Calculated properties

At the PET-OMat-S (machine-learned potential) level, Zr_{Ta} in cubic Laves phase TaCo2 (sublattice concentration 1/8) shows a substitution energy of -0.2 eV.